First-principles data

m-Hf₀.₅Zr₀.₅O₂ (111) slab in vacuum (P21/c, 5 cation layers), 3 NH₃ adsorbed on each side of the slab per 49 Å² cell, alternating Hf and Zr cation planes by r2SCAN+rVV10 (remark: not checked against measurements; sensitive to the arrangement of H) => effective coordination number (ECN) in cation layer 1, counting from the face with higher E_vac 6.4, effective coordination number (ECN) in cation layer 2, counting from the face with higher E_vac 6.6, effective coordination number (ECN) in cation layer 3, counting from the face with higher E_vac 6.7, effective coordination number (ECN) in cation layer 4, counting from the face with higher E_vac 6.7, effective coordination number (ECN) in cation layer 5, counting from the face with higher E_vac 6.3
amorphous oxide of indium and zinc, metal atomic ratio 1:2 by DFT (r2SCAN) (remark: a learned potential made the glass; sensitive to soft modes) => ionic part of the static dielectric constant 10.1
dehydrated a-SiO₂ (strained, exposed Si sites, 1.4 free OH nm⁻²), C atom (in C2H3O2; bonded to 3 H and C) of reacted acetic acid (split into C2H3O2 (on Si) and H (on O)), adsorbed at an areal density of 0.69/nm² by HSE06 ΔSCF on r2SCAN+rVV10 geometries (remark: its lab check passed, but had no case like this; one small patch, and a learned potential made the glass; the surface is metastable, as it has a lower form; other products may be lower) => C 1s XPS binding energy referred to the vacuum level of the surface before adsorption and calibrated to a single measured peak 291.63 eV
La-doped monoclinic ZrO₂ (P21/c) with La on 6.25% of cation sites and charge-compensating vacancies on 1.56% of O sites, polar-phase (111) in-plane lattice, ε_∥ = +1%, this phase in its lowest-energy epitaxial orientation, single quasirandom Zr₃₀La₂O₆₃ supercell by r2SCAN+rVV10 (remark: not checked against measurements) => tr(ε^S)/3 (static, relative) 22.1, static permittivity normal to the film at fixed strain, with its long axis at about 55° to the film's normal, its twofold axis at about 55° to the film's normal and the normal within its obtuse angle 23.3, direction-averaged optical permittivity 5.02, smallest principal static relative permittivity, strain-clamped 19.9, intermediate principal static dielectric constant at constant strain 22.4, maximum principal value of the clamped static dielectric tensor (constant strain) 24.1
reduced-density amorphous InGaZnO₄ (ρ = 5.24 g cm⁻³), Ga atom (bonded to 5 O; to 4 O without the defect; 3.01 Å from the defect) at interstitial H (charge -1; as a hydroxyl; nearest metals In at 2.6 Å, Zn at 2.6 Å, Ga at 3.0 Å, Ga at 3.0 Å and Ga at 3.1 Å) by DFT (r2SCAN) (remark: not checked against measurements; a learned potential made the glass; metals trap two of the electrons, and in HSE06 such forms are almost never as stable as charge +1; without the cell's charged background, about 0.2 eV higher per unit of positive charge; with the core hole its sign may differ) => Ga 1s XPS binding energy shift (initial-state approximation) referenced to the mean of all Ga sites in the defect-free film -0.20 eV, change in the atom's initial-state Ga 1s binding energy on introducing the defect -0.21 eV
amorphous Al₂O₃ with 7.2 OH/nm², reaction O-H* + MoOCl4 → O-MoOCl3* + HCl at a full inhibitor layer of aniline (bound by aniline + OH* → C6H6N* + H2O; 4.5 per nm²), cell footprint 1.11 nm², gas pressure set to 10 Pa by transition-state theory on rev-vdW-DF2//r2SCAN+rVV10 (remark: not checked against measurements; from a constrained structure, not a true saddle; one patch of a glass that a learned potential made; the slab has a lower form; with estimated vibrations) => decadic logarithm of the reaction probability per incident molecule at 400 °C -25.4
bare TiN(100), reaction MoO2Cl2 → MoO2Cl2* (between the inhibitors) at a full inhibitor layer of benzotriazole (bound by benzotriazole → C6H4N3* + ½ H2; 5.0 per nm²), less one molecule per cell,, 1.78 nm² cell, gas at 10 Pa by transition-state theory on optB88-vdW//r2SCAN+rVV10 (remark: not checked against measurements; from a constrained structure, not a true saddle; the top may be a constrained point on the way into the layer; with estimated vibrations) => log10 of the rate constant of the reverse reaction in s⁻¹ at 400 °C -4.4, decadic logarithm of the reaction probability per incident molecule at 400 °C -10.8
reaction Ni(CH2CHCH2)2(g) + H2(g) → Ni(s) + 2 CH3CHCH2(g) by ωB97M(2) with measured sublimation enthalpies (remark: the same calculation in ωB97M-V missed its lab check) => ΔH_r at 298 K -0.50 eV
tetragonal (P42/nmc) HfO2 with Sr on 3.12% of the cation sites and compensating vacancies on 1.56% of the O sites, clamped to the polar phase's (111) plane at +2% biaxial strain, in its own lowest orientation, one quasi-random Hf31SrO63 cell by HSE06 on r2SCAN+rVV10 geometries (remark: the same calculation in r2SCAN+rVV10 missed its lab check; the tetragonal cell is distorted, and is tetragonal only on average) => energy above the polar Pca2_1 film 20.1 meV per formula unit
adsorbed AlH₂(CH₃) on Al/Sc-terminated Al₃Sc(111) by rev-vdW-DF2 (remark: this method missed its lab check on binding energies; some starts fell apart, so it may be short-lived) => Gibbs free energy change on adsorption (harmonic) at 200 °C and 10 Pa -0.72 eV, Gibbs free energy change on adsorption (harmonic) at 300 °C and 10 Pa -0.46 eV, Gibbs free energy change on adsorption (harmonic) at 400 °C and 10 Pa -0.21 eV
C54-TiSi₂, defect pair of Mn at the Ti position and a Ti monovacancy (MnTi–VTi), at the global minimum of its migration energy profile by DFT-PBEsol (remark: a rival form or path lies close; not checked against measurements) => trace of the relaxation volume tensor -12.5 Å³
gaseous IF2, name: iodine difluoride by ωB97X-D3(BJ) => ω_harm (mode 1 of 3, numbered by increasing wavenumber) 110 cm^-1, ω_harm (mode 2 of 3, numbered by increasing wavenumber) 558 cm^-1, ω_harm (mode 3 of 3, numbered by increasing wavenumber) 567 cm^-1
adsorbate-free CoSi₂(111) cut to expose an intact Si-Co-Si sandwich layer, surface Co atom (bonded to H and 7 Si; 0.6 Å below the adsorbate-free surface's top heavy atom) beside reacted AlH3(NMe3) (split into C3H11AlN (on Co and Si) and H (on Co)), adsorbed at an areal density of 0.91/nm² by RPBE ΔSCF on r2SCAN+rVV10 geometries (remark: its lab check passed, but had no case like this; its calibration, in a metal, may not carry over; other products may be lower) => Co 2p3/2 core-level binding energy relative to E_F (calibrated against one experimental peak) 778.54 eV
the gas-phase dissociation InMe3(NHMe2)⁻ (in loosely held pieces) → InMe2(NHMe2) + CH3⁻ by ωB97M-V//ωB97X-D3(BJ) (remark: not checked against measurements; the ion is at best metastable; a dipole-bound anion wouldn't show in this basis) => dissociation energy at 0 K 2.49 eV
the gas-phase dissociative ionization e⁻ + MnMe(CO)4 → Mn(CO)4⁺ + CH3 + 2 e⁻ by B2GP-PLYP-D3(BJ)//ωB97X-D3(BJ) (remark: not checked against measurements; a ground state's spin is unsure) => thermochemical threshold at 0 K 10.29 eV
polar orthorhombic (Pca21) HfO2 with La on 6.25% of the cation sites and W on 3.12% of the cation sites, stress-free, one quasi-random Hf29La2WO64 cell, uniform polarization reversal through the tetragonal structure by r2SCAN+rVV10 (remark: this method missed its lab check; real films switch at far lower fields) => theoretical intrinsic coercivity from the steepest slope of the polarization-reversal path, forward 11.6 MV/cm, E_c (intrinsic, max. path slope, backward) 13.8 MV/cm
a free-standing (011) film of 8 cation layers cut from monoclinic (P21/c) ZrO2, with 1 NH3 taken up on each face per 38 Å² cell by one-shot HSE06 on r2SCAN+rVV10 orbitals and geometries (remark: not checked against measurements; sensitive to the arrangement of H) => IE shift vs. bare film (from bulk E_v, avg. of both faces) -0.18 eV
amorphous In-Ga-Zn oxide (In:Ga:Zn = 4:2:3), O atom (bonded to 1 In and 2 Zn; 3.63 Å from the defect) at an O vacancy (charge +2; the missing O was bonded to 2 In, 1 Ga and 1 Zn; nearest metals Ga at 2.1 Å, In at 2.4 Å, In at 2.5 Å, Zn at 2.7 Å and In at 3.0 Å) by LAK on r2SCAN geometries (remark: such values missed their lab check; a learned potential made the glass) => ¹⁷O quadrupolar coupling constant C_Q 5.24 MHz
monoclinic (P21/c) Hf0.5Zr0.5O2 with Gd on 6.25% of the cation sites and compensating vacancies on 1.56% of the O sites, clamped to the polar phase's (001) plane at +1% biaxial strain, in its own lowest orientation, one quasi-random Hf15Zr15Gd2O63 cell by DFT (r2SCAN) (remark: not checked against measurements) => tr(ε^S)/3 (static, relative) 19.3, clamped out-of-plane static dielectric constant with the long axis normal to the film and the 2-fold axis in-plane 16.5, direction-averaged optical permittivity 4.65, smallest principal static relative permittivity, strain-clamped 16.2, intermediate principal static dielectric constant at constant strain 20.7, maximum principal value of the clamped static dielectric tensor (constant strain) 21.2
CH₃CCH(a) → CH₃CC(a) + H(a) on the Ru(0001) facet by rev-vdW-DF2 (remark: not checked against measurements) => reaction energy with each species adsorbed separately -0.12 eV
amorphous In-Ga-Zn oxide (In:Ga:Zn = 2:2:1), O atom (bonded to 1 In, 1 Ga and 1 Zn; 3.18 Å from the defect) at interstitial H (charge +1; as a hydroxyl; nearest metals Ga at 2.5 Å, Zn at 2.6 Å, In at 2.8 Å, In at 2.8 Å and In at 3.0 Å) by LAK on r2SCAN geometries (remark: such values missed their lab check; a learned potential made the glass) => ¹⁷O quadrupolar coupling constant C_Q 4.18 MHz
gas-phase dissociation Cu(acac)⁺ → Cu + acac⁺ (rearranged), acac: acetylacetonato by ωB97M-V//ωB97X-D3(BJ) (remark: not checked against measurements; the double hybrid and the other functionals disagree) => dissociation energy at 0 K 3.96 eV
amorphous Si₃N₄ with 4.3 NH₂ and 4.3 NH per 100 Å² of surface, reaction Co(CO)3(NO) → Co(CO)2(NO)* + CO, cell footprint 1.16 nm², gas pressure set to 10 Pa by transition-state theory on ωB97M-V//r2SCAN+rVV10 (remark: r2SCAN+rVV10 missed its lab check on sticking probabilities; its edge-sharing tetrahedra may be unusually reactive; its electronic state is in doubt; one patch of a glass that a learned potential made; the adsorbed and transition states count from slightly different forms of the surface; the slab has a lower form) => activation energy for reaction out of the adsorbed state from the Arrhenius equation at 250 °C 0.93 eV, log10 of the rate constant from the adsorbed state in s⁻¹ at 250 °C 3.8
gaseous AlCl2(dmae), name: dichloro(2-dimethylaminoethoxo)aluminium by PBE0-D3(BJ)//ωB97X-D3(BJ) (remark: not checked against measurements; the ion is at best metastable) => VDE (anion) 1.58 eV